{"compound": "Al2O3 film on the In0.5Ga0.5As(110) substrate", "system": "As atom (bonded to 2 Ga at 2.42 to 2.49 Å and 1 In at 2.56 Å; 0.8 Å into the In0.5Ga0.5As from the interface) in a stack", "method": "HSE06", "remark": "one small model of the interface; the alloy is an ordered stand-in", "IAO partial charge on As in the ground state [e]": -0.29}
{"compound": "SiO2 on Si(001)", "system": "added As atom (bonded to 3 O at 1.75 to 1.80 Å; 3.0 Å into the amorphous SiO2 from the interface) at a Si dangling bond (backed by three O) with As in place of the Si (charge 0; 3.0 Å into the amorphous SiO2 from the interface) in a stack", "method": "HSE06", "remark": "one small model of the interface", "IAO partial charge on As in the ground state [e]": 1.36}
{"compound": "HfO2 film on the GaAs(110) substrate", "system": "As atom (bonded to 4 Ga at 2.44 to 2.63 Å; 2.8 Å into the GaAs from the interface) in a stack", "method": "HSE06", "remark": "one small model of the interface", "IAO partial charge on As in the ground state [e]": -0.12}